SrGaSi (P-6m2), (11-20) surface, 10.4 Å film / PBEsol / DOS near E_F (about ±0.2 eV): 0.404 states/eV per atom
Sr2Ag3InGa4 (P-4m2), neutral In interstitial, 30-atom cell / r2SCAN / maximum host-atom displacement: 2.325 Å
Ti-Ta-Al compound Ti₄TaAl₅ (P4/mmm, #123), (110) surface plane, 7.9 Å thin film / HSE06 / WF: 4.1 eV
Au-Ag compound Au₈Ag (I4/mmm, #139), (110) surface plane, 6.1 Å thin film / HSE06 (remark: doubtful: it includes the strain energy of another functional's geometry) / specific surface energy: 1.0 J m⁻²
PbSn₂SSe₂(110) (I4/mmm, #139), 8.9 Å thin film / PET-OMat-S (machine-learned potential) / specific surface energy: 0.2 J m⁻²
nickel bismuth telluride (Ni₃Bi₂Te₂) (C2/m, #12), (110) surface plane, 11.3 Å thin film / HISS / WF: 4.6 eV
La2Se3 (P21/m), (100) surface, 8.2 Å film / OFR2 / CBM depth below vacuum: 3.7 eV
yttrium scandium oxide (Y₇ScO₁₂) (Pm, #6) / MACE-MPA-0 (machine-learned potential) (remark: doubtful: the cell and its end members may not have kept one structure) / enthalpy of mixing ΔH_mix from the Pnma end members Sc₂O₃ and Y₂O₃: 21.71 meV/atom
Fe-Ir-Pt compound FeIr₆Pt (P4/mmm, #123) / HISS / DOS near E_F (about ±0.4 eV): 0.585 states/eV per atom / spin polarisation in the vicinity of the Fermi level: 2.67 % / largest single-site spin moment (m_max): 3.717 μB
BaPbSrCaTe4 (P2/m) / TPSS (remark: doubtful) / effective mass of electrons: 0.27 m₀
W-Rh compound WRh₃ (P6₃/mmc, #194), Sr substituting for Rh (SrRh), 16.7% Sr doping / HSE06 / DOS near E_F (about ±0.4 eV): 0.429 states/eV per atom
WMo4S4Se6, Br substituting for Se (site 1 of 6) in a sheet, 1 in 12 / PBEsol (remark: doubtful) / total spin magnetic moment of the cell: 0.333 μB / largest single-site spin moment (m_max): 0.077 μB